Computed values

According to AM05, HfZr2O (Cmmm) has an atomic volume of 17.0 Å^3/atom. At the LDA level, CaAgSeI (R-3m, #166) shows an atomic volume of 26.9 Å^3/atom.